Task: estimate the DFT (r2SCAN) result for in-plane Hf diffusion at the Cu(111)/TiN(111) coincidence interface (N-terminated TiN) (4:3 supercell match, relative rotation 30°, with the strain (-2.4% and -2.4%) applied to TiN) (remark: this method missed its lab check; an idealized interface).
Answer: Hf_Cu–V_Cu pair migration barrier along [-101] 3.80 eV and Hf_Cu–V_Cu pair migration barrier along [1-21] 3.80 eV

Q: What does DFT (PBEsol) give for Hf diffusion along the coincidence interface of Cu(111) with bcc Ta(110) (matched at 14:10 surface cells, rotated by 10.2°, Ta strained by 3.1% and -2.7%) (remark: the same calculation in r2SCAN missed its lab check; an idealized interface)?
A: The Hf_Cu–V_Cu pair migration barrier along [-101] is 1.77 eV and the Hf_Cu–V_Cu pair migration barrier along [1-21] is 1.77 eV.